Computed values

We ran PET-MAD-S 1.6 (machine-learned potential) on LaAu5 (space group F-43m, No. 216) and found that its lowest optical phonon at the zone centre (negative if imaginary) is 42.04 cm⁻¹.

We ran PBEsol+SOC on MnIrCoGe (space group F-43m) (at 12 GPa) and found that its density of states within about 0.2 eV of the Fermi level is 0.294 states/eV per atom, its largest spin moment on one atom is 3.233 μB and its largest orbital moment on one atom, in size is 0.056 μB.